DFT results

compound & symmetry & case & functional & remark & formation energy [eV per atom] & observed \\
\hline
(IrxRh1−x)2P (x = 0.238) & Fm-3m & substitutionally disordered alloy & r2SCAN meta-GGA & - & -0.76 & - \\
Sr2CuOsO6 & I4/m & - & r2SCAN meta-GGA & - & -1.97 & - \\
BPS4 & I222 & - & r2SCAN+rVV10 & - & -0.35 & - \\
rock-salt InSe & Fm-3m & - & r2SCAN meta-GGA & - & -0.55 & InSe (phase not stated): formation enthalpy -28 kcal/mol (298 K) \\
HgxZn1−xSe (x = 0.486) & F-43m & substitutionally disordered alloy & r2SCAN+rVV10 & - & -0.53 & - \\
SrS & Pm-3m & - & r2SCAN meta-GGA & - & -2.16 & SrS (Fm-3m): formation enthalpy -452.6 kJ/mol (298 K) \\
ordered LiTa0.25Nb0.75O3 & R3 & - & r2SCAN meta-GGA & - & -2.83 & - \\
GexZn1−xSe (x = 0.625) & Pnma & substitutionally disordered alloy & r2SCAN+rVV10 & The cell didn't keep the structure that is given, since its atoms moved up to 1.7 Å from their sites and it was strained by 10%, so its values are those of a distorted form; The semilocal gap was 0.05 eV narrower at other k-points than at the end members' valleys, so the gap is too wide by about that & -0.31 & - \\
Tl2PdI4Br2 & C2/m & - & r2SCAN+rVV10 & - & -0.50 & - \\
Fe(SO4)2 & C2/m & - & r2SCAN+rVV10 & - & -1.32 & - \\
Sc1.5Zr1.5Fe2Si3 & Cmcm & random alloy & r2SCAN meta-GGA & - & -0.70 & - \\
Mn0.25Co0.75B & Pnma & random alloy & r2SCAN meta-GGA & - & -0.29 & - \\
Nb3VSe6 & P6322 & - & r2SCAN meta-GGA & - & -1.10 & - \\
tetragonal spinel CuCr2O4 & - & - & r2SCAN+U & - & -1.92 & formation enthalpy -1293.3 kJ/mol (tetragonal, 298 K) \\
CuPS3 & R-3 & - & r2SCAN+rVV10 & - & -0.24 & - \\
oP10-CrB4 & - & - & r2SCAN meta-GGA & - & -0.27 & - \\
Ba2Sn0.111Zr0.889O4 & I4/mmm & random alloy & r2SCAN meta-GGA & - & -3.30 & - \\
Cu3Sb0.5Fe0.5S4 & I-42m & substitutionally disordered alloy & r2SCAN meta-GGA & - & -0.36 & - \\
InSb2Te4 & R-3m & - & r2SCAN+rVV10 & - & -0.19 & - \\
ZnSn(As1−xPx)2 (x = 0.896) & I-42d & substitutionally disordered alloy & r2SCAN+rVV10 & - & -0.26 & - \\
LaYS3 & P21/m & - & r2SCAN meta-GGA & - & -2.48 & - \\
Cr0.5Mn0.5Si & P213 & random alloy & r2SCAN meta-GGA & - & -0.25 & - \\
Sr6FeIr2O12 & C2/m & - & r2SCAN meta-GGA & - & -2.32 & - \\
β-MnO2 & P42/mnm & - & r2SCAN+U & - & -1.84 & formation enthalpy -520 kJ/mol (β, 298.15 K) \\